At the rev-vdW-DF2//r2SCAN+rVV10 level, the reaction Y* + 3 F* + 2 SiCl4(g) → YFCl2(g) + 2 SiFCl3(g) at the added Y atom (originally bonded to 6 F) on YF3(010) plus one YF3 unit (in-plane supercell area: 1.66 nm2) (remark: r2SCAN+rVV10 missed its lab check on which materials etch) shows an energy of the overall reaction per atom removed of 2.21 eV.

At the HSE06-D3(BJ)//r2SCAN+rVV10 level, the etch reaction MgCl2(s) + 2 CNCH3(g) → MgCl2(CNCH3)2(g) of bulk MgCl2 (R-3m) (remark: only r2SCAN+rVV10 has a lab check's verdict) shows an energy of the overall reaction per atom removed of 0.88 eV.

According to RPBE//r2SCAN+rVV10, the reaction Zr* + 4 F* + 2 CO(g) → Zr vacancy + ZrF4(CO)2(g) at a top Zr atom (originally bonded to 6 F) on amorphous-phase ZrF4 (in-plane supercell area: 1.39 nm2) (remark: not checked against measurements; one site of one small amorphous model) has an energy of the overall reaction per atom removed of 1.20 eV.

According to rev-vdW-DF2//r2SCAN+rVV10, the reaction Pb* + 2 F* + H2(g) → Pb vacancy + PbHF(g) + HF(g) at a top Pb atom (originally bonded to 7 F) on β-PbF2(111) (1.35 nm² cell) (remark: r2SCAN+rVV10 missed its lab check on which materials etch; may include a rearrangement of the surface; the vacancy's form may be peculiar to r2SCAN+rVV10) has an energy of the overall reaction per atom removed of 4.57 eV.